Task: estimate the hybrid DFT (HSE06) result for the (11-20) facet of TaNiSi (tantalum nickel silicide) (#166) (3.9 Å slab) (remark: doubtful: it includes the strain energy of another functional's geometry).
Answer: surface energy 2.12 J/m2

Task: estimate the MS-PBEl result for the (311) surface of L12 TaIr3 (Pm-3m) (7.0 Å film) (remark: doubtful: it includes the strain energy of another functional's geometry).
Answer: surface energy 3.68 J/m2